| Compound | Space group | Method | Remark | Volume [Å³/atom] |
|---|---|---|---|---|
| Hf5CO4 | R-3m | PBEsol | - | 11.6 |
| W2TiVO8 | Pmmm | r²SCAN | doubtful | 10.6 |